{"compound": "α-cristobalite SiO2(101) surface with 4.9 single silanol groups per nm²", "system": "band of the rock of CH2 bonded to C and N (mixed with the rock of CH3 bonded to C; one mode per cell) at the reacting site before the step O-Hf(NEtMe)(OH)2* + H2O → O-Hf(OH)3* + HNEtMe (earlier: Hf(NEtMe)4 binds at O-H and loses NEtMe as HNEtMe, then H2O replaces the grafted group's NEtMe with OH, releasing HNEtMe (twice)), 1.6 nm² cell", "method": "rev-vdW-DF2", "remark": "such values missed their lab check in r2SCAN+rVV10", "harm. freq. [1/cm]": 773}